Calculated properties

tetragonal LaNb2Al4 (I4/mmm, tetragonal)
functional: r2SCAN
E_f: -0.40 eV/atom